Compound; Space group; Theory; Magnetization M [Bohr magnetons per atom]
Ti2NbBi; P42/mmc; DFT-LDA; 0.00